Calculated properties

| crystal | space group | case | functional | remark | result |
|---|---|---|---|---|---|
| InGaZnO<sub>4</sub> (indium gallium zinc oxide) | P2/m | vacancy on the zinc sublattice paired with a gallium-on-zinc antisite defect, an ordered alloy | HSE06 | - | net spin moment at charge -1 0 μB |
| diamond-cubic Ge | Fd-3m | P on Ge's site next to a vacancy of Ge | HSE06 | - | net spin moment at charge 0 1 μB; net spin moment at charge -2 1 μB; net spin moment at charge -3 0 μB |
| zincblende aluminium arsenide | F-43m | silicon substituting for aluminum | HSE06 | - | net spin moment at charge +1 0 μB |
| monoclinic hafnium dioxide | P2<sub>1</sub>/c | hydrogen interstitial defect paired with barium substituting for hafnium | HSE06 | - | net spin moment at charge -1 0 μB; net spin moment at charge -3 0 μB |
| beta-Si3N4 | P63/m | Al on Si's site next to Ti on Si's site | HSE06 | - | net spin moment at charge 0 1 μB; net spin moment at charge -1 0 μB; net spin moment at charge -2 1 μB |
| monoclinic ZrO2 | P21/c | Cl on O's site next to Ga on Zr's site | HSE06 | the host may rearrange around Cl_O–Ga_Zr(+4) | net spin moment at charge +4 0 μB |
| C | Fd-3m | Mg on C's site next to Mg on C's site | HSE06 | Mg_C–Mg_C(+2) is lower with its parts further apart; Mg_C–Mg_C(+2) may not be converged; a lower state of Mg_C–Mg_C(+2) may be missing | net spin moment at charge +2 4 μB |
| α-quartz SiO2 | P3221 | B on Si's site next to interstitial F | HSE06 | B_Si–F_i(-2) is lower with its parts further apart; B_Si–F_i can rearrange into a lower defect | net spin moment at charge -2 0 μB |
| diamond cubic Si | Fd-3m | Al on Si's site next to Te on Si's site | HSE06 | - | net spin moment at charge +1 0 μB; net spin moment at charge 0 1 μB |
| rutile germanium oxide | - | vacancy on the oxygen sublattice | HSE06 | - | net spin moment at charge +2 0 μB; net spin moment at charge 0 0 μB |
| bixbyite indium sesquioxide | - | vacancy on the oxygen sublattice paired with carbon substituting for oxygen | HSE06 | the host may rearrange around C_O–v_O(+4) | net spin moment at charge +4 0 μB |
| 3C-SiC | F-43m | Al on Si's site next to a vacancy of Si | HSE06 | Al_Si–v_Si(-1) can rearrange into a lower defect; Al_Si–v_Si can rearrange into a lower defect; another spin is within 0.1 eV | net spin moment at charge -1 0 μB |
| h-boron nitride | - | vacancy on the boron sublattice paired with carbon substituting for nitrogen | HSE06 | C_N–v_B(+1) can rearrange into a lower defect; C_N–v_B can rearrange into a lower defect | net spin moment at charge +1 1 μB |
| cubic indium monophosphide | F-43m | zinc substituting for indium paired with selenium substituting for phosphorus | HSE06 | - | net spin moment at charge 0 0 μB |
| alpha-aluminium oxide | R-3c | zinc substituting for aluminum paired with titanium substituting for aluminum | HSE06 | - | net spin moment at charge +2 2 μB; net spin moment at charge +1 1 μB; net spin moment at charge 0 0 μB; net spin moment at charge -1 1 μB; net spin moment at charge -2 2 μB |
| cubic BAs | F-43m | vacancy of As next to interstitial H | HSE06 | v_As–H_i can rearrange into a lower defect | net spin moment at charge +1 1 μB |
| ordered Hf<sub>0.5</sub>Zr<sub>0.5</sub>O<sub>2</sub> | Pc | yttrium substituting for hafnium paired with magnesium substituting for hafnium, an ordered alloy | HSE06 | Mg_Hf–Y_Hf can rearrange into a lower defect | net spin moment at charge 0 1 μB; net spin moment at charge -1 0 μB |
| romarchite (tin(II) oxide) | - | vacancy on the tin sublattice paired with yttrium substituting for tin | HSE06 | - | net spin moment at charge -1 0 μB |
| anatase titanium(IV) oxide | I4<sub>1</sub>/amd | hydrogen interstitial defect | HSE06 | - | net spin moment at charge +1 0 μB |
| beta-gallia | C2/m | calcium substituting for gallium paired with carbon substituting for oxygen | HSE06 | the host may rearrange around C_O–Ca_Ga(+1) | net spin moment at charge +1 0 μB |
| CaF<sub>2</sub> (calcium difluoride) | Fm-3m | vacancy on the calcium sublattice paired with oxygen substituting for fluorine | HSE06 | O_F–v_Ca(+1) can rearrange into a lower defect; the host may rearrange around O_F–v_Ca(+1); O_F–v_Ca can rearrange into a lower defect | net spin moment at charge +1 0 μB |
| 2H-tungsten(IV) selenide | P6<sub>3</sub>/mmc | hydrogen interstitial defect paired with niobium substituting for tungsten | HSE06 | - | net spin moment at charge 0 0 μB |
| rhombohedral LaAlO3 | R-3c | Si on Al's site next to interstitial H | HSE06 | Si_Al–H_i(+2) is lower with its parts further apart | net spin moment at charge +2 0 μB |
| zinc-blende SiGe | F-43m | Sb on Si's site next to interstitial O, an ordered alloy | HSE06 | - | net spin moment at charge +1 0 μB; net spin moment at charge -1 0 μB |